* amorphous In-Ga-Zn oxide (In:Ga:Zn = 1:2:1), Ga atom (bonded to 4 O at 1.80 to 1.92 Å) (the lower in coupling of 2 such), defect-free, quenched sample 5: r²SCAN with semicore states (remark: such values missed their lab check; a learned potential made the glass) ⁷¹Ga quadrupole coupling constant (C_Q) -14.0 MHz